Computed values

gaseous Sc(NH2)(OEt)2, name: amidodiethoxoscandium
functional: ωB97M-V//ωB97X-D3(BJ)
N 2p character of the orbital vacated on vertical ionization: 88 %
Sc 3d character of the orbital vacated on vertical ionization: 9 %
rms radius of the hole orbital for vertical ionization: 1.2 Å

gaseous Ti(NHtBu)(OMe)3, name: (tert-butylamido)trimethoxotitanium
functional: ωB97M-V//ωB97X-D3(BJ)
N 2p character of the orbital vacated on vertical ionization: 70 %
C 2p character of the orbital vacated on vertical ionization: 9 %
Ti 3d character of the orbital vacated on vertical ionization: 8 %
O 2p character of the orbital vacated on vertical ionization: 7 %
rms radius of the hole orbital for vertical ionization: 1.6 Å